Simulation summary

At the PBEsol+D3(BJ) level, CClN (Pmmn) (under 1.5 GPa) (remark: doubtful) shows a hole mass (harmonic mean over directions) of 1.957 m_e. According to DFT-r2SCAN, copper(II) niobate (C2/m) (remark: not the ground state; doubtful) has a hole mass (harmonic mean over directions) of 2.848 m_e. According to DFT-PBEsol, NiPtF6 (R-3) has a hole mass (harmonic mean over directions) of 4.453 m_e, a shear modulus (Hill average) of 31.08 GPa, a Young's modulus (Hill average) of 76.26 GPa, a largest spin moment on one atom of 1.610 μB, a Poisson's ratio (Hill average) of 0.227 and a longitudinal speed of sound in a polycrystal of 3.706 km/s. According to SCAN+rVV10, AGS (P3m1) has a hole mass (harmonic mean over directions) of 0.545 m_e. According to optB88-vdW, lead tetroxide (Pbam) ([100] axis strained uniaxially by +1%) has a hole mass (harmonic mean over directions) of 0.589 m_e. At the rVV10 level, SnH3BrClF (Pnma) shows a hole mass (harmonic mean over directions) of 3.040 m_e, a shear modulus (Hill average) of 3.13 GPa, a Young's modulus (Hill average) of 7.95 GPa and a Poisson's ratio (Hill average) of 0.270. At the DFT-HSE06 level, MgLa2SnO6 (R-3) (remark: doubtful) shows a hole mass (harmonic mean over directions) of 1.572 m_e. At the SCAN level, digallium pentatelluride (I4/m) shows a hole mass (harmonic mean over directions) of 0.469 m_e. At the LAK level, CH7N7O4 (Pc) (under 4 GPa) (remark: doubtful) shows a hole mass (harmonic mean over directions) of 4.843 m_e. According to AK13, AlGa4NP4 (P1) (-2.4% biaxial strain in the (001) plane, other dimensions held) has a hole mass (harmonic mean over directions) of 0.477 m_e. At the DFT-r2SCAN level, defect chalcopyrite HgGa2Se4 (I-4) shows a hole mass (harmonic mean over directions) of 0.294 m_e. At the LDA+SOC level, Kr (Fm-3m) (at 1 GPa) shows a hole mass (harmonic mean over directions) of 1.559 m_e. According to DFT-r2SCAN, Rb2GeBr2I2 (I4/mmm) (ε_biax = +2% in the (001) plane) has a hole mass (harmonic mean over directions) of 0.235 m_e, an energy relative to the unstrained cell of 3.907 meV/atom and a mean in-plane stress, positive in tension of 0.786 GPa. At the DFT-r2SCAN level, PbCd2ZnSe4 (P1) shows a hole mass (harmonic mean over directions) of 0.596 m_e and an energy relative to the Pm order with 62% unlike pairs of -9.230 meV/atom. According to PBEsol+D3, C9H5N (P-1) (under 1.5 GPa) (remark: doubtful) has a hole mass (harmonic mean over directions) of 2.080 m_e. At the rev-vdW-DF2 level, carbon dioxide-III (Cmce) shows a hole mass (harmonic mean over directions) of 2.898 m_e. According to DFT (LDA), CsSrBi (P4/nmm) (under 3 GPa) has a hole mass (harmonic mean over directions) of 0.585 m_e. According to DFT-r2SCAN, SrPbO2 (P-3m1) has a hole mass (harmonic mean over directions) of 0.849 m_e. At the AM05 level, In2Zn2O5 (P-3m1) (remark: doubtful) shows a hole mass (harmonic mean over directions) of 1.701 m_e. At the DFT-PBEsol level, K2GaBSe4 (Ama2) shows a hole mass (harmonic mean over directions) of 0.853 m_e. At the DFT-PBEsol level, BaSrCd4O6 (C2/m) (remark: doubtful) shows a hole mass (harmonic mean over directions) of 1.118 m_e. At the DFT-PBEsol level, BeCd3S4 (I-42m) (-1% uniaxial strain along [110]) shows a hole mass (harmonic mean over directions) of 0.380 m_e, an energy relative to the unstrained cell of 0.513 meV/atom and a uniaxial stress, positive in tension of -0.710 GPa. According to LAK, KBaP (F-43m) (remark: doubtful) has a hole mass (harmonic mean over directions) of 1.395 m_e. According to mBJ, KTlO (C2/m) ([010] axis strained uniaxially by -3.6%) has a hole mass (harmonic mean over directions) of 1.469 m_e. At the DFT-PBEsol level, Al2Ga3N3As2 (C2) (ε_biax = -1.5% in the (001) plane) shows a hole mass (harmonic mean over directions) of 1.255 m_e, an energy relative to the unstrained cell of 4.600 meV/atom and a mean in-plane stress, positive in tension of -3.347 GPa. According to MS0, SrPdBr6 (R-3) (remark: doubtful) has a hole mass (harmonic mean over directions) of 6.416 m_e. At the rev-vdW-DF2 level, Hf4ZrSSe9 (Cm) shows a hole mass (harmonic mean over directions) of 0.544 m_e. At the r2SCAN+D3(BJ) level, C10H10O4S2 (P-1) (under 2 GPa) shows a hole mass (harmonic mean over directions) of 1.281 m_e. According to DFT-PBEsol, Pb3Cd2S3Te2 (R3m) (+1.5% uniaxial strain along [1-100]) has a hole mass (harmonic mean over directions) of 0.448 m_e, an energy relative to the unstrained cell of 0.835 meV/atom and a uniaxial stress, positive in tension of 0.716 GPa. At the DFT-PBEsol level, Ca4Mg2As2BiSb (Cm) shows a hole mass (harmonic mean over directions) of 0.428 m_e. At the rVV10 level, C10H4Cl2N2S (P-1) (under 6 GPa) (remark: doubtful) shows a hole mass (harmonic mean over directions) of 0.910 m_e. According to DFT-HSE06, C3H6CrN2O6 (P21/m) (remark: doubtful) has a hole mass (harmonic mean over directions) of 4.756 m_e.